crystal	case	method	remark	binding energy (positive if bound) relative to a free NH₂ radical, charge +1 before and after [eV]
As dangling bond (backed by two Ga and one Al) with added NH2 near the interface of Al2O3 on As-terminated GaAs(001)	1.0 Å into the GaAs from interface 2, the lower As-terminated (001) face of GaAs against Al2O3	HISS	one site in one model; the site was built around H, so may be tight; a lower structure may be missing; the passivant also bonds to other atoms; includes a wider rearrangement of the stack; not checked against measurements	0.18